[HSE06-D3(BJ)//r2SCAN+rVV10 with a ωB97M-V cluster correction] OH-terminated SiO2(101) (α-cristobalite, single silanols, 4.9 OH nm⁻²), etch step (*O)2SiF2 + CHF3(g) → (*O)SiF3 + *OCHF2 (CHF3 breaking the Si-O back bond; once the site has reacted with 1 HF), 1.63 nm² slab model (remark: r2SCAN+rVV10 missed its lab check on barriers): barrier height ΔE‡ above the adsorbed pre-reaction complex = 2.52 eV, TS energy relative to isolated reactants = 2.27 eV, Ea,rev = 2.21 eV, overall activation barrier ΔE‡ (largest uphill difference between any state and a subsequent one) = 2.52 eV
[optB88-vdW//r2SCAN+rVV10] bare TiN(100), reaction [C5H4N]* + Ru(tmm)(CO)3 → [C5H4N]Ru(tmm)(CO)2* + CO (Ru(tmm)(CO)3 = tricarbonyl(trimethylenemethane)ruthenium) at a full inhibitor layer of pyridine (bound by pyridine → C5H4N* + ½ H2; 4.5 per nm²), 1.78 nm² cell (remark: not checked against measurements; from a constrained structure, not a true saddle; its electronic state is in doubt): barrier height measured from the adsorbed state = 6.84 eV
[r2SCAN+rVV10] mono-H-terminated Si(100)-(2×1) (one H bonded to each dimer atom), etch step (*Si)2(*SiH)SiH + Br2(g) → (*Si)2SiHBr + *SiHBr (Br2 breaking the Si-Si dimer bond), A = 1.18 nm² per surface cell (remark: this method missed its lab check on barriers; a lower path may exist): barrier height measured from the adsorbed state = 0.41 eV, transition state energy with respect to the separated reactants = 0.04 eV, reverse reaction barrier = 2.70 eV, Ea,overall (largest rise from any state to a later one) = 0.41 eV
[r2SCAN+rVV10] clean Si(001)-2×1, reaction PH3(g) → PH2* + H* (dissociative adsorption; PH2 goes to the Si atom and H to the As atom) at the two atoms of one dimer (bare Si and bare As), 2.36 nm² cell (remark: this method missed its lab check on barriers; a higher saddle may lie on the way; the adsorbed state is at another site): ΔE‡ (from the adsorbed state) = 1.33 eV
[ωB97M-V//r2SCAN+rVV10] H-terminated Si(001)-(2×1) with one subsurface Ge atom directly below the reaction site, reaction Si3H8(g) + H* → SiH3* + Si2H6(g) (exchange with a surface group; the molecule's Si atom gives one of its own H atoms to the leaving group, and takes the surface's) at a surface Si atom, lateral cell area of 2.36 nm² (remark: not checked against measurements; a higher saddle may lie on the way; a lower path may exist): ΔE‡ (from the adsorbed state) = 1.96 eV, ETS relative to separated reactants = 1.35 eV, reverse reaction barrier relative to the adsorbed product state = 2.03 eV, overall barrier height, largest energy difference between any state and a later, higher one, counting desorption = 1.96 eV
[r2SCAN+rVV10] clean Pt(111), reaction RuCp2 → C10H9Ru* + H* (dissociative adsorption), lateral cell area of 1.07 nm² (remark: this method missed its lab check on barriers; a barrierless path may exist; a higher saddle may lie on the way; a lower path may exist; its electronic state is in doubt; the saddle covers only a later part of the step): E_act, measured from the start of the reaction coordinate = 0.77 eV, ETS relative to separated reactants = -0.99 eV, Ea,rev = 0.46 eV, Ea,overall (largest energy increase from any state to a later one) = 0.77 eV
[HSE06-D3(BJ)//r2SCAN+rVV10] adsorbate-free Si0.25Ge0.75(001)-(2×1), reaction AsH3(g) → AsH2* + H* (dissociative adsorption) at the two atoms of one dimer (bare Si and bare Si), lateral cell area of 2.51 nm² (remark: r2SCAN+rVV10 missed its lab check on barriers; one random arrangement of the alloy): ΔE‡ (from the adsorbed state) = 0.70 eV, ETS relative to separated reactants = -0.48 eV, Ea,rev = 2.04 eV
[r2SCAN on r2SCAN+rVV10 geometries] a-SiBCN containing 8 at.% H (Si28B24N54C8H10 cell), reaction B-C + NH3 → B-NH2 + H-C of one molecule with one B-C bond, averaged over 3 representative bonds (remark: barely checked against measurements; the glass is a bond-switching model; this glass's gap and easiest reactions may be those of defects; probably about 0.2 eV too low, to judge by coupled cluster on molecules; at some sites it includes the molecule's move from another atom, where it may react more easily): barrier height from the molecule's lowest-energy configuration adjacent to the bond = 2.63 eV
[r2SCAN+rVV10] Ta2O5 glass, reaction Ta-O + NH3 → Ta-NH2 + H-O of one molecule with one Ta-O bond, for cleavage of one 2.04 Å bond selected for a low transition-state energy, where the attacked Ta has 6 O neighbors and the departing O has 2 Ta neighbors, with an Ta–O–Ta angle of 159° (remark: barely checked against measurements; a learned potential made the glass; other bonds change too; probably about 0.2 eV too low, to judge by coupled cluster on molecules; the search is unsure in glasses with a metal; the attacked bond doesn't fully break; a higher saddle may lie on the way): barrier height from the molecule's lowest-energy configuration adjacent to the bond = 0.74 eV
[rev-vdW-DF2//r2SCAN+rVV10] pristine monoclinic HfO2(001), etch step NF3(g) → F (on 2 Hf) + NF2 (on 1 Hf) (NF3 breaking its N-F bond), A = 1.06 nm² per surface cell (remark: not checked against measurements; the surface is metastable, as it has a lower form): barrier height measured from the adsorbed state = 0.04 eV, transition state energy with respect to the separated reactants = -0.29 eV, Ea,overall (largest rise from any state to a later one) = 0.04 eV
[r2SCAN+rVV10] Ge(100) (2×1) reconstructed surface with every dimer atom capped by one H, reaction Ge-H* + PCl3 → Ge-Cl* + PHCl2, slab cell with a surface area of 1.28 nm² (remark: this method missed its lab check on barriers): barrier height measured from the adsorbed state = 1.14 eV, ETS relative to the separated reactants = 0.81 eV
[RPBE//r2SCAN+rVV10] clean Cu(111), reaction C2H5O* + H2 → EtOH + H* at a full inhibitor layer of ethanol (bound by EtOH → C2H5O* + ½ H2; 4.7 per nm²), slab cell with a surface area of 1.48 nm² (remark: r2SCAN+rVV10 missed its lab check on layers' densities and losses): barrier height measured from the adsorbed state = 0.68 eV, ETS relative to the separated reactants = 0.69 eV, ΔE, separated reactants → adsorbed products = -0.30 eV, reaction energy from the separated reactants to the separated products = -0.91 eV, desorption energy E_des of the gas-phase product = -0.62 eV